First-principles data

We ran r²SCAN+rVV10 on Cu3FeS4 in I-42m and found that its atomic volume is 17.4 Å3/atom.
When Mg₂Sr₂Li₂SiTeSe₂ in No. 164 is calculated with r2SCAN, the net spin moment is 0.00 Bohr magnetons per atom.